Tl2InTaS5 [Cc] by r²SCAN => formation enthalpy -0.8 eV per atom
La2CuFeO6 [Pmn21] by r²SCAN+U => formation enthalpy -2.6 eV per atom
Sc3PbB [Pm-3m] by r²SCAN => formation enthalpy -0.6 eV per atom
WB6 [P63/m] by r²SCAN => formation enthalpy -0.1 eV per atom
Cs2BiCu3F11 [Cm] by r²SCAN+U => formation enthalpy -2.3 eV per atom
Mo3Ag2Si5 [P4/nmm] by r²SCAN => formation enthalpy -0.3 eV per atom
Mg2SnMoSe6 [R-3m] by r²SCAN+rVV10 => formation enthalpy -0.6 eV per atom
Ag3Cd2Al3O8 [P-4] by r²SCAN => formation enthalpy -1.8 eV per atom
Zn3HfPN5 [Cm] by r²SCAN+rVV10 => formation enthalpy -0.8 eV per atom
LaZr3N5 [Cmcm] by r²SCAN => formation enthalpy -1.8 eV per atom
CoAg6Sn [Pmmn] by r²SCAN => formation enthalpy 0.0 eV per atom
InSnSiSb [R3m] by r²SCAN+rVV10 => formation enthalpy 0.0 eV per atom
V2RuAg [I-4m2] by r²SCAN => formation enthalpy 0.2 eV per atom
Li2Cu2O3 [P-1] by r²SCAN+U => formation enthalpy -1.4 eV per atom
YAu4P2F [Pm] by r²SCAN+rVV10 => formation enthalpy -1.0 eV per atom
TaIr12In3B2 [P-4m2] by r²SCAN => formation enthalpy -0.3 eV per atom